Calculated properties

orthorhombic CaMgSnO4 (space group No. 74), at a temperature of 600 K
functional: r2SCAN
κL: 4.0 W m-1 K-1
lattice thermal conductivity without isotope scattering: 4.0 W m-1 K-1
polycrystalline lattice thermal conductivity (100 nm grain size): 3.3 W m-1 K-1
thermal diffusivity of the lattice: 1.3 mm²/s
constant-volume heat capacity: 2.95 MJ/(m³ K)
anharmonic phonon line width in % of frequency (heat-capacity-weighted average): 4.6

orthorhombic Y5Mo2O12 (space group No. 31), at a temperature of 300 K
functional: r²SCAN+U
κL: 4.2 W m-1 K-1
lattice thermal conductivity without isotope scattering: 4.2 W m-1 K-1
polycrystalline lattice thermal conductivity (100 nm grain size): 2.7 W m-1 K-1
thermal diffusivity of the lattice: 1.7 mm²/s
constant-volume heat capacity: 2.45 MJ/(m³ K)
anharmonic phonon line width in % of frequency (heat-capacity-weighted average): 2.6

InTe (space group R3m), at 300 K
functional: r²SCAN+rVV10
κL: 5.3 W m-1 K-1
lattice thermal conductivity without isotope scattering: 5.4 W m-1 K-1
polycrystalline lattice thermal conductivity (100 nm grain size): 2.8 W m-1 K-1
thermal diffusivity of the lattice: 4.7 mm²/s
constant-volume heat capacity: 1.13 MJ/(m³ K)
anharmonic phonon line width in % of frequency (heat-capacity-weighted average): 1.1
expt.: InTe (I4/mcm): thermal conductivity = 0.5 W/(m K) (300 K, lattice part, approximate)

orthorhombic La2ScTaO7 (space group No. 74), at a temperature of 300 K
functional: r2SCAN
κL: 1.9 W m-1 K-1
lattice thermal conductivity without isotope scattering: 1.9 W m-1 K-1
polycrystalline lattice thermal conductivity (100 nm grain size): 1.7 W m-1 K-1
thermal diffusivity of the lattice: 0.81 mm²/s
constant-volume heat capacity: 2.41 MJ/(m³ K)
anharmonic phonon line width in % of frequency (heat-capacity-weighted average): 5.0

monoclinic AgZnAsS3 (space group No. 9), at a temperature of 300 K
functional: r2SCAN
κph ∥ a: 0.83 W m-1 K-1
lattice thermal conductivity along [010]: 0.58 W m-1 K-1
κL,c: 0.68 W m-1 K-1

monoclinic BeGeAsP (space group No. 9), at a temperature of 600 K
functional: r2SCAN
κph ∥ a: 21 W m-1 K-1
lattice thermal conductivity along [010]: 21 W m-1 K-1
κL,c: 22 W m-1 K-1

V2O5 (space group C2/m), at 300 K
functional: r²SCAN+rVV10
κL: 7.1 W m-1 K-1
lattice thermal conductivity without isotope scattering: 7.1 W m-1 K-1
polycrystalline lattice thermal conductivity (100 nm grain size): 5.2 W m-1 K-1
thermal diffusivity of the lattice: 3.0 mm²/s
constant-volume heat capacity: 2.39 MJ/(m³ K)
anharmonic phonon line width in % of frequency (heat-capacity-weighted average): 2.6
expt.: V2O5 (Pmmn): thermal conductivity = 4.4 W/(m K) (298 K)

orthorhombic Ta2S (space group No. 57), at a temperature of 300 K
functional: r2SCAN
remark: metallic, and in good metals electrons carry most of the heat; the lattice part leaves out scattering by electrons, so may be too high
κph ∥ a: 8.4 W m-1 K-1
lattice thermal conductivity along [010]: 12 W m-1 K-1
κL,c: 4.1 W m-1 K-1

monoclinic Ba2Cu2P2Te2O13 (space group No. 15), at a temperature of 300 K
functional: r2SCAN
κph ∥ a: 1.9 W m-1 K-1
lattice thermal conductivity along [010]: 0.54 W m-1 K-1
κL,c: 1.4 W m-1 K-1

monoclinic Ca6Ni5O15 (space group No. 4), at a temperature of 300 K
functional: r²SCAN+U
κph ∥ a: 3.7 W m-1 K-1
lattice thermal conductivity along [010]: 2.6 W m-1 K-1
κL,c: 4.2 W m-1 K-1

δ-SrSiO3, at a temperature of 300 K
functional: r2SCAN
κph ∥ a: 2.2 W m-1 K-1
lattice thermal conductivity along [010]: 2.4 W m-1 K-1
κL,c: 2.3 W m-1 K-1

Be4TeO7 (space group F-43m), at 300 K
functional: r2SCAN
κL: 68 W m-1 K-1
lattice thermal conductivity without isotope scattering: 72 W m-1 K-1
polycrystalline lattice thermal conductivity (100 nm grain size): 29 W m-1 K-1
thermal diffusivity of the lattice: 26 mm²/s
constant-volume heat capacity: 2.60 MJ/(m³ K)
anharmonic phonon line width in % of frequency (heat-capacity-weighted average): 0.33

CoAuF6 (space group P-1), at 300 K
functional: r²SCAN+U+rVV10
κL: 3.1 W m-1 K-1
lattice thermal conductivity without isotope scattering: 3.1 W m-1 K-1
polycrystalline lattice thermal conductivity (100 nm grain size): 2.5 W m-1 K-1
thermal diffusivity of the lattice: 1.2 mm²/s
constant-volume heat capacity: 2.63 MJ/(m³ K)
anharmonic phonon line width in % of frequency (heat-capacity-weighted average): 4.2

triclinic La2SiO4(CO3) (space group No. 2), at a temperature of 600 K
functional: r2SCAN
κL: 1.4 W m-1 K-1
lattice thermal conductivity without isotope scattering: 1.4 W m-1 K-1
polycrystalline lattice thermal conductivity (100 nm grain size): 1.3 W m-1 K-1
thermal diffusivity of the lattice: 0.50 mm²/s
constant-volume heat capacity: 2.79 MJ/(m³ K)
anharmonic phonon line width in % of frequency (heat-capacity-weighted average): 5.0

GaPSe4 (space group I-4), at 600 K
functional: r²SCAN+rVV10
κL: 1.7 W m-1 K-1
lattice thermal conductivity without isotope scattering: 1.7 W m-1 K-1
polycrystalline lattice thermal conductivity (100 nm grain size): 1.3 W m-1 K-1
thermal diffusivity of the lattice: 1.1 mm²/s
constant-volume heat capacity: 1.57 MJ/(m³ K)
anharmonic phonon line width in % of frequency (heat-capacity-weighted average): 2.4

trigonal ordered In0.25Ga0.75N (space group No. 156), at a temperature of 600 K
functional: r2SCAN
κph ∥ a: 43 W m-1 K-1
lattice thermal conductivity along [010]: 43 W m-1 K-1
κL,c: 24 W m-1 K-1

Ba2AlRuO6 (space group R-3m), at 600 K
functional: r2SCAN
κph ∥ a: 2.6 W m-1 K-1
lattice thermal conductivity along [010]: 2.6 W m-1 K-1
κL,c: 3.3 W m-1 K-1

Cu2AlBSe4 (space group I-4), at 300 K
functional: r2SCAN
κph ∥ a: 4.9 W m-1 K-1
lattice thermal conductivity along [010]: 4.9 W m-1 K-1
κL,c: 5.3 W m-1 K-1

hexagonal Hf5Ge3 (space group No. 193), at a temperature of 600 K
functional: r2SCAN
remark: metallic, and in good metals electrons carry most of the heat; by r2SCAN, their part is 20 W/(m K) at 300 K; the lattice part leaves out scattering by electrons, so may be too high
κL: 4.2 W m-1 K-1
lattice thermal conductivity without isotope scattering: 4.3 W m-1 K-1
polycrystalline lattice thermal conductivity (100 nm grain size): 3.0 W m-1 K-1
thermal diffusivity of the lattice: 1.9 mm²/s
constant-volume heat capacity: 2.16 MJ/(m³ K)
anharmonic phonon line width in % of frequency (heat-capacity-weighted average): 1.4

triclinic MgGaAlTe3Se (space group No. 1), at a temperature of 300 K
functional: r²SCAN+rVV10
κph ∥ a: 4.8 W m-1 K-1
lattice thermal conductivity along [010]: 4.8 W m-1 K-1
κL,c: 6.1 W m-1 K-1

alpha-PbO2-type SnO2, at a temperature of 600 K
functional: r2SCAN
κph ∥ a: 12 W m-1 K-1
lattice thermal conductivity along [010]: 11 W m-1 K-1
κL,c: 14 W m-1 K-1

orthorhombic RbMgI3 (space group No. 62), at a temperature of 300 K
functional: r²SCAN+rVV10
κph ∥ a: 0.54 W m-1 K-1
lattice thermal conductivity along [010]: 1.0 W m-1 K-1
κL,c: 0.42 W m-1 K-1

orthorhombic BaY2Se4 (space group No. 62), at a temperature of 600 K
functional: r²SCAN+rVV10
κL: 1.4 W m-1 K-1
lattice thermal conductivity without isotope scattering: 1.4 W m-1 K-1
polycrystalline lattice thermal conductivity (100 nm grain size): 1.2 W m-1 K-1
thermal diffusivity of the lattice: 0.96 mm²/s
constant-volume heat capacity: 1.43 MJ/(m³ K)
anharmonic phonon line width in % of frequency (heat-capacity-weighted average): 2.7

triclinic Cr(SO4)F (space group No. 2), at a temperature of 300 K
functional: r²SCAN+U
κL: 5.6 W m-1 K-1
lattice thermal conductivity without isotope scattering: 5.6 W m-1 K-1
polycrystalline lattice thermal conductivity (100 nm grain size): 4.3 W m-1 K-1
thermal diffusivity of the lattice: 2.4 mm²/s
constant-volume heat capacity: 2.30 MJ/(m³ K)
anharmonic phonon line width in % of frequency (heat-capacity-weighted average): 1.8